Simulation summary

With r²SCAN, we obtain for La6InAgZn4 (I4/mmm) (on the lattice of Y6InAgZn4) (remark: without LO-TO splitting) a highest zone-center phonon frequency of 174 cm⁻¹.
Calculations on Zn3PtSn8 (Pm-3m) with GGA-PBEsol (remark: without LO-TO splitting) yield a highest zone-center phonon frequency of 152 cm⁻¹.
With HSE, we obtain for ZrRh2Li (P4/mmm) (remark: without LO-TO splitting) a highest zone-center phonon frequency of 450 cm⁻¹.
Calculations on MgRh2PtB (P4/mmm) with SevenNet-l3i5 (machine-learned potential) (remark: without LO-TO splitting) yield a highest zone-center phonon frequency of 599 cm⁻¹.
With r²SCAN, we obtain for MgHg4Se5 (I-4) (remark: without LO-TO splitting) a highest zone-center phonon frequency of 271 cm⁻¹.
With r²SCAN, we obtain for Pd2AuZn3 (P4/mmm) (remark: without LO-TO splitting) a highest zone-center phonon frequency of 198 cm⁻¹.
With SevenNet-l3i5 (machine-learned potential), we obtain for Li2Cu (I4/mmm) (remark: without LO-TO splitting) a highest zone-center phonon frequency of 323 cm⁻¹.
Calculations on V2W (I4/mmm) with HISS (remark: without LO-TO splitting) yield a highest zone-center phonon frequency of 277 cm⁻¹.
Calculations on TiTaW2Si2 (Fmm2) with MACE-MPA-0 (machine-learned potential) (remark: without LO-TO splitting) yield a highest zone-center phonon frequency of 370 cm⁻¹.
With rVV10, we obtain for H3BOF4 (P-1) (remark: without LO-TO splitting) a highest zone-center phonon frequency of 3129 cm⁻¹.
With GGA-PBEsol, we obtain for Hg8S3SeTe4 (P3m1) (remark: without LO-TO splitting) a highest zone-center phonon frequency of 250 cm⁻¹.
Calculations on chalcopyrite CuBS2 (-0.5% uniaxial strain along [110]) with r²SCAN (remark: without LO-TO splitting) yield a highest zone-center phonon frequency of 657 cm⁻¹.
Calculations on BeCdHgTe3 (Cm) with PET-OMAD-S+D3(BJ) (machine-learned potential) (remark: without LO-TO splitting) yield a highest zone-center phonon frequency of 463 cm⁻¹.
Calculations on W3VC4 (Cmm2) with GGA-PBEsol (remark: without LO-TO splitting) yield a highest zone-center phonon frequency of 698 cm⁻¹.
Calculations on Ta3Cu2 (I4/mmm) (at 4 GPa) with MACE-MPA-0 (machine-learned potential) (remark: without LO-TO splitting) yield a highest zone-center phonon frequency of 180 cm⁻¹.
Calculations on Mg6NiPtPd4 (I4/mmm) (-1.6% uniaxial strain along [001]) with MACE-MPA-0 (machine-learned potential) (remark: doubtful: it relaxed to a cell whose proportions differ from the given one's by over 8%; without LO-TO splitting) yield a highest zone-center phonon frequency of 290 cm⁻¹.